DFT results

r2SCAN + Kubo-Greenwood on PBEsol geometries predicts that randomly placed Si vacancies in Pt2Si (I4/mmm) (6.1 per 100 lattice sites, or 18% of the Si sites, atoms at rest, averaged over directions) (remark: not checked against measurements; spin-orbit coupling, which is left out, would probably raise it; even the perfect host changes shape in PBEsol, so it may not keep this structure) has a residual resistivity ρ$_{0}$ of 18.7 μΩ cm and a residual resistivity per unit defect concentration of 3.1 μΩ cm per % of sites.